First-principles data

polar orthorhombic (Pca21) ZrO2 with Ce on 6.25% of the cation sites, clamped to the polar phase's (001) plane at 0% biaxial strain, in its own lowest orientation, one quasi-random Zr30Ce2O64 cell | HSE06 on r2SCAN+rVV10 geometries (remark: not checked against measurements) | highest filled level relative to the polar Pca21 film's (aligned at the anions): 0.00 eV | lowest empty level relative to the polar Pca21 film's (aligned at the anions): 0.00 eV
P21/c ZrO<sub>2</sub> with 6.25% of the cations replaced by Ti, on a (111) polar-phase template at -1% epitaxial strain, in its own energetically favored orientation, one Zr<sub>30</sub>Ti<sub>2</sub>O<sub>64</sub> quasirandom configuration | HSE06 on r2SCAN+rVV10 geometries (remark: not checked against measurements; the monoclinic phase is strongly distorted) | highest filled level relative to the polar Pca21 film's (aligned at the anions): -0.21 eV | lowest empty level relative to the polar Pca21 film's (aligned at the anions): 0.15 eV
polar orthorhombic (Pca21) HfO2 with Mg on 3.12% of the cation sites and compensating vacancies on 1.56% of the O sites, clamped to the polar phase's (111) plane at -2% biaxial strain, in its own lowest orientation, one quasi-random Hf31MgO63 cell | HSE06 on r2SCAN+rVV10 geometries (remark: not checked against measurements) | highest filled level relative to the polar Pca21 film's (aligned at the anions): 0.00 eV | lowest empty level relative to the polar Pca21 film's (aligned at the anions): 0.00 eV
polar orthorhombic Hf<sub>0.5</sub>Zr<sub>0.5</sub>O<sub>2</sub> with Ge substituting for 6.25% of the cations, on a (111) polar-phase template at -1% epitaxial strain, in its own energetically favored orientation, one Hf<sub>15</sub>Zr<sub>15</sub>Ge<sub>2</sub>O<sub>64</sub> quasirandom configuration | HSE06 on r2SCAN+rVV10 geometries (remark: not checked against measurements) | highest filled level relative to the polar Pca21 film's (aligned at the anions): 0.00 eV | lowest empty level relative to the polar Pca21 film's (aligned at the anions): 0.00 eV